Simulation summary

Hf(NMe2)4 adsorbed on Si0.5Ge0.5(100)-(2×1), with one H on each dimer atom (not dissociated, surface concentration 0.82E14 cm-2) was studied in HSE06-D3//r²SCAN+rVV10 (remark: not checked against measurements; one random arrangement of the alloy), where its electronic adsorption energy ΔE_ads, exothermic negative equals -0.83 eV. Within HSE06-D3//r²SCAN+rVV10, acetylacetone (enol) adsorbed on β-Si3N4(0001) with 6.0 NH2 and 6.0 NH per nm² (not dissociated, surface concentration 0.67E14 cm-2) (remark: not checked against measurements; at best metastable, as a reacted form is lower in r2SCAN+rVV10) is found to have an electronic adsorption energy ΔE_ads, exothermic negative of -0.54 eV. Within RPBE-D3//r²SCAN+rVV10, AlMe2(OiPr) adsorbed on amorphous InGaZnO4 with 6.9 OH per nm² (coverage 0.86 per nm², intact) (remark: not checked against measurements; one small patch, and a learned potential made the glass; counts from the monomer, though the vapour can be largely dimers; the surface is metastable, as it has a lower form; a bond of the surface opens) is found to have an electronic adsorption energy ΔE_ads, exothermic negative of -2.63 eV. Within HSE06-D3//r²SCAN+rVV10, Si(nPr)(OMe)3 adsorbed on dried amorphous SiO2, with strained, exposed Si and 1.4 free OH per nm² (not dissociated, surface concentration 0.69E14 cm-2) (remark: the same calculation in r2SCAN+rVV10 missed its lab check; one small patch, and a learned potential made the glass; the surface is metastable, as it has a lower form) is found to have an electronic adsorption energy ΔE_ads, exothermic negative of -2.07 eV. Within rev-vdW-DF2, SiH3N(C(CH3)(NCH(CH3)2))(CH(CH3)2) adsorbed on Co/Si-terminated CoSi(100) (remark: this method missed its lab check; some starts fell apart, so it may be short-lived) is found to have an adsorbate binding energy (negative = attractive) of -2.53 eV and a formation energy ΔE_f with respect to gaseous CH4, NH3, SiH4 and H2 of 3.94 eV. SiH2I2/fluorinated m-ZrO2(-111) (18.0 F nm⁻²) (not dissociated, surface concentration 0.75E14 cm-2) was studied in rev-vdW-DF2//r²SCAN+rVV10 (remark: not checked against measurements; the surface is metastable, as it has a lower form), where its electronic adsorption energy ΔE_ads, exothermic negative equals -0.42 eV. Within rev-vdW-DF2//r²SCAN+rVV10, MeSO3H adsorbed on amorphous Al2O3 with 7.2 OH per nm² (not dissociated, surface concentration 0.90E14 cm-2) (remark: not checked against measurements; one small patch, and a learned potential made the glass; the surface is metastable, as it has a lower form; at best metastable, as a reacted form is lower in r2SCAN+rVV10) is found to have an electronic adsorption energy ΔE_ads, exothermic negative of -1.33 eV. benzaldehyde adsorbed on hydroxylated anatase TiO2(001), with 4.7 terminal OH per nm² (coverage 0.78 per nm², intact) was studied in RPBE-D3//r²SCAN+rVV10 (remark: not checked against measurements; the real surface's reconstruction is left out), where its electronic adsorption energy ΔE_ads, exothermic negative equals -0.92 eV.